Fe<sub>4</sub>Ir intermetallic [I4/m] by MS1 → electronic density of states near the Fermi level (within about 0.2 eV) 0.783 states/eV per atom, spin polarization P close to the Fermi level 9.21 %, largest local spin magnetic moment μ<sub>spin</sub> 2.543 Bohr magnetons
NbRe2S3Se3 [P3m1] by HSEsol → electronic density of states near the Fermi level (within about 0.2 eV) 0.471 states/eV per atom
NbRu<sub>3</sub> intermetallic [I4/mmm], uniaxial [001] strain of -2.4% by DFT (PBEsol) → electronic density of states near the Fermi level (within about 0.2 eV) 1.068 states/eV per atom, ⟨v<sub>F</sub>⟩ 4.406 10⁵ m/s, total energy per atom referenced to zero strain 7.005 meV/atom, σ<sub>uniaxial</sub> (tensile > 0) -6.151 GPa
Mo<sub>2</sub>NiPt intermetallic [Pmm2], under 6 GPa pressure by r2SCAN meta-GGA → electronic density of states near the Fermi level (within about 0.2 eV) 0.749 states/eV per atom, ⟨v<sub>F</sub>⟩ 3.541 10⁵ m/s
TiSi2-type Ge<sub>2</sub>Ti by r2SCAN meta-GGA → electronic density of states near the Fermi level (within about 0.2 eV) 0.328 states/eV per atom
Y2TiMoCSi2 [Cm] by HSE06 hybrid DFT → electronic density of states near the Fermi level (within about 0.2 eV) 0.337 states/eV per atom
LaCoIn<sub>6</sub> intermetallic [P4/mmm] by r²SCAN+SOC → electronic density of states near the Fermi level (within about 0.2 eV) 0.408 states/eV per atom
TiNi<sub>2</sub>Pt intermetallic [P4/mmm], (001) plane strained biaxially by +3% by N12-SX (remark: doubtful: the average over energy may be far from the value at the Fermi level itself, and can even change the other way) → electronic density of states near the Fermi level (within about 0.2 eV) 0.273 states/eV per atom
Cd<sub>3</sub>SeTe<sub>2</sub> [C222] by DFT (PBEsol) → electronic density of states near the Fermi level (within about 0.2 eV) 0.017 states/eV per atom
D022 VPt3 [I4/mmm], -2% uniaxial strain along [001] by r2SCAN meta-GGA → electronic density of states near the Fermi level (within about 0.2 eV) 0.793 states/eV per atom, ⟨v<sub>F</sub>⟩ 3.764 10⁵ m/s, spin polarization P close to the Fermi level 46.41 %, largest local spin magnetic moment μ<sub>spin</sub> 1.284 Bohr magnetons, total energy per atom referenced to zero strain 4.873 meV/atom, σ<sub>uniaxial</sub> (tensile > 0) -4.983 GPa; vs expt.: unstrained VPt3 (phase not stated): ordered moment = 1 μB (for V, 1.7 K, atomically ordered)
yttrium cobalt silicide YCo<sub>2</sub>Si<sub>2</sub> [I4/mmm], under 10 GPa pressure by AM05 → electronic density of states near the Fermi level (within about 0.2 eV) 0.528 states/eV per atom
lanthanum manganese iron arsenide La<sub>2</sub>MnFe<sub>3</sub>As<sub>4</sub> [P-4m2] by SOGGA (remark: not the ground state) → electronic density of states near the Fermi level (within about 0.2 eV) 0.990 states/eV per atom, spin polarization P close to the Fermi level 1.58 %, largest local spin magnetic moment μ<sub>spin</sub> 3.421 Bohr magnetons
Cu6CoNi [P-6m2] by LDA (VWN) → electronic density of states near the Fermi level (within about 0.2 eV) 0.604 states/eV per atom, largest local spin magnetic moment μ<sub>spin</sub> 1.563 Bohr magnetons
lithium cobalt silicide LiCo<sub>2</sub>Si [Fm-3m] by DFT (PBEsol) → electronic density of states near the Fermi level (within about 0.2 eV) 0.590 states/eV per atom, ⟨v<sub>F</sub>⟩ 3.784 10⁵ m/s
Fe<sub>2</sub>Pd intermetallic [P-3m1] by HSE06 hybrid DFT → electronic density of states near the Fermi level (within about 0.2 eV) 0.384 states/eV per atom, spin polarization P close to the Fermi level -28.85 %, largest local spin magnetic moment μ<sub>spin</sub> 3.451 Bohr magnetons
Pt<sub>3</sub>AuZn<sub>4</sub> intermetallic [P4/mmm] by AM05 → electronic density of states near the Fermi level (within about 0.2 eV) 0.236 states/eV per atom
Ta<sub>2</sub>Ni<sub>3</sub> intermetallic [P4/nmm], (001) plane strained biaxially by +1% by r2SCAN meta-GGA → electronic density of states near the Fermi level (within about 0.2 eV) 0.446 states/eV per atom, total energy per atom referenced to zero strain 3.064 meV/atom, mean in-plane stress (negative in compression) 3.663 GPa
ordered Sn<sub>2</sub>Se<sub>2.5</sub>S<sub>0.5</sub> [C2/m] by HSE06 hybrid DFT → electronic density of states near the Fermi level (within about 0.2 eV) 0.233 states/eV per atom
L12 Rh<sub>3</sub>Ti by r2SCAN meta-GGA → electronic density of states near the Fermi level (within about 0.2 eV) 0.864 states/eV per atom, ⟨v<sub>F</sub>⟩ 4.241 10⁵ m/s
Ta<sub>3</sub>Nb<sub>2</sub>Rh intermetallic [P4/mmm], (001) plane strained biaxially by +1.5% by rSCAN → electronic density of states near the Fermi level (within about 0.2 eV) 0.787 states/eV per atom
Mg<sub>4</sub>Au<sub>3</sub>Sn intermetallic [R-3m], at the lattice parameters of Mg<sub>4</sub>Au<sub>3</sub>Ga by HSE06 hybrid DFT → electronic density of states near the Fermi level (within about 0.2 eV) 0.227 states/eV per atom
Pr₂GeBr₂ [P3̄m1] by rev-vdW-DF2 → electronic density of states near the Fermi level (within about 0.2 eV) 2.911 states/eV per atom, spin polarization P close to the Fermi level 92.01 %, largest local spin magnetic moment μ<sub>spin</sub> 1.975 Bohr magnetons
ordered W<sub>1.5</sub>Mo<sub>1.5</sub>Ni [P4mm], +3% shear deformation between [001] and [110] by HSE12+SOC → electronic density of states near the Fermi level (within about 0.2 eV) 0.545 states/eV per atom
UCo2Ni2Sn [Imm2], +3.6% biaxial strain in the (100) plane by r2SCAN meta-GGA (remark: doubtful: the average over energy may be far from the value at the Fermi level itself, and can even change the other way) → electronic density of states near the Fermi level (within about 0.2 eV) 1.150 states/eV per atom